DFT results

orthorhombic intermetallic Ti₃Rh₅ [Pbam, #55], at 300 K by DFT (r2SCAN) → cutoff frequency for 50% of the phonon heat transport 76 1/cm, cutoff frequency for 90% of the phonon heat transport 170 1/cm
rhombohedral CdAlSbSe [R3m, #160], holes by r2SCAN+SOC (remark: The undoped crystal's own electrons and holes change the coefficient by 10 μV/K or more up to 10¹⁸ per cm³ at 900 K, and the second set's often at heavier doping and lower temperature too. Those values hang on the gap, and on giving electrons and holes the same relaxation time. r2SCAN usually makes a gap too narrow. HSE06 gives these bands a gap of 1.06 eV) → Seebeck coefficient at 300 K and a carrier concentration of 1e+18 cm⁻³ 363 μV K⁻¹, Seebeck coefficient at 300 K and a carrier concentration of 1e+19 cm⁻³ 181 μV K⁻¹, Seebeck coefficient at 300 K and a carrier concentration of 1e+20 cm⁻³ 71 μV K⁻¹, Seebeck coefficient at 300 K and a carrier concentration of 1e+21 cm⁻³ 28 μV K⁻¹
AlF3 [P4/nmm] by DFT (r2SCAN) → average on-site force constant of Al 397 N/m, average on-site force constant of F 183 N/m
triclinic SnP₂O₇ [P1̄, #2], electrons as charge carriers by HSE06+SOC → Seebeck coefficient at 600 K and a carrier concentration of 1e+18 cm⁻³ -529 μV K⁻¹, Seebeck coefficient at 600 K and a carrier concentration of 1e+19 cm⁻³ -333 μV K⁻¹, Seebeck coefficient at 600 K and a carrier concentration of 1e+20 cm⁻³ -152 μV K⁻¹, Seebeck coefficient at 600 K and a carrier concentration of 1e+21 cm⁻³ -36 μV K⁻¹
monoclinic Pd₅Se₄ (palladium selenide) [P2₁/c, #14] by DFT-PBEsol → ħω_ph at 50% of cumulative ρ(77 K) 10 meV
α-VO(SO₄) [P4/n, #85], at 300 K by r2SCAN+U+rVV10 → upper cut-off frequency enclosing 50% of the integrated spectral thermal conductivity κ(ω) for 100 nm grains 119 1/cm, upper cut-off frequency enclosing 90% of the integrated spectral thermal conductivity κ(ω) for 100 nm grains 323 1/cm
Ag2Al2Se3S [C2] by DFT (r2SCAN) → average Ag vibrational frequency ωav 70 1/cm, average Al vibrational frequency ωav 313 1/cm, average Se vibrational frequency ωav 151 1/cm, average S vibrational frequency ωav 258 1/cm
trigonal YSc₂N₃ (yttrium scandium nitride) [P3̄m1, #164], at 300 K by DFT (r2SCAN) → cutoff frequency for 50% of the phonon heat transport 116 1/cm, cutoff frequency for 90% of the phonon heat transport 340 1/cm